Simulation summary

PF2⁺ + F + 2e⁻ channel in electron ionization of gaseous PF3 by B2GP-PLYP-D3(BJ)//ωB97X-D3(BJ) (remark: not checked against measurements) → 0 K thermochemical threshold energy 14.40 eV
Y2O3(111) (bixbyite, fluorinated, F coverage 9.3 nm⁻²), surface O atom (bonded to 4 Y; 1.9 Å below the surface's top heavy atom; one of 14 alike) by r2SCAN ΔSCF on r2SCAN+rVV10 geometries (remark: its lab check passed, but had no case like this; one of several forms of this termination) → vacuum-referenced O 1s core-level binding energy calibrated against one experimental peak 534.12 eV, O 1s BE shift from the substrate signal 0.27 eV, initial-state part of BE(O 1s) − BE(substrate O 1s) 0.19 eV, final-state term of ΔEB(O 1s) relative to the substrate peak 0.08 eV
OH* on Si-terminated tetragonal MoSi2(112) with O* preadsorbed at 12.1 nm⁻², cell cross-section 1.24 nm^2 by r2SCAN+rVV10//rev-vdW-DF2 (remark: the same calculation in rev-vdW-DF2 missed its lab check on clean surfaces; the surface itself rearranges; the layer rearranges into a higher form than its reference, and a lower one may exist; the layer has a lower arrangement that the search missed; may include a further rebuilding of the surface) → E_f (vs. H2O(g), H2(g)) -2.01 eV, change in E_ads with respect to the pristine surface (positive = less strongly bound) -0.54 eV
4-layer stack of InSe in AbbA CaaC AbbA BaaB stacking, stacking notation starts at the bottom, capitals mark anions by DFT (LDA) (remark: not checked against measurements; the LDA lacks long-range dispersion) → interlayer E_bind (per interface) 10.07 meV/Å²